Computed values

Calculations on ZrGeO4 (space group P4/nbm) with SevenNet-l3i5 (machine-learned potential) yield a K_0 of 226 GPa. When ZrGeO4 (I41/a) is measured, the bulk modulus is 238 GPa.
With MACE-MPA-0 (machine-learned potential), we obtain for As4 Sc5 Se1 (space group Immm) a K_0 of 80 GPa.
With r²SCAN, we obtain for Ca2 In1 La1 S3 Se1 (space group Pm) a K_0 of 50 GPa.
Calculations on Co2 Ni3 Pt2 (space group C2/m) with GGA-PBEsol yield a K_0 of 245 GPa.
With PET-OMat-S (machine-learned potential), we obtain for HgGa2S2Se2 (space group C2) a K_0 of 34 GPa.
With SevenNet-l3i5 (machine-learned potential), we obtain for cesium manganese bromide (space group P63/mmc) (remark: not the ground state) a K_0 of 12 GPa.
Calculations on 2H-indium arsenide with PET-OMat-S+D3(BJ) (machine-learned potential) yield a K_0 of 53 GPa. Measurements on InAs (F-43m) find a bulk modulus of 58 GPa (300 K).
Calculations on Ca2Ir2InSn3 (space group Cm) with PET-OMat-S (machine-learned potential) yield a K_0 of 72 GPa.
Calculations on BaAl2S4 (space group I422) with GGA-PBEsol yield a K_0 of 36 GPa.
Calculations on N2 Nb1 O4 Sr2 Ta1 (space group I4) with HSE yield a K_0 of 127 GPa.
Calculations on Ca1 La2 Zn3 (space group P4/mmm) with PET-OMat-S (machine-learned potential) yield a K_0 of 39 GPa.
Calculations on S2 Se1 Si1 Y4 (space group P2/m) with HSE yield a K_0 of 83 GPa.
Calculations on RhAg2F8 (space group C2/m) with GGA-PBEsol yield a K_0 of 36 GPa.
Calculations on Au4 Hf1 Hg1 (space group C2/m) with MACE-MPA-0 (machine-learned potential) (remark: doubtful: it relaxed to a cell whose proportions differ from the given one's by over 8%) yield a K_0 of 98 GPa.
With GGA-PBEsol, we obtain for As3 Nb8 P5 (space group Pmm2) a K_0 of 193 GPa.
Calculations on Cs1 H3 Na2 (space group Immm) with SevenNet-l3i5 (machine-learned potential) yield a K_0 of 19 GPa.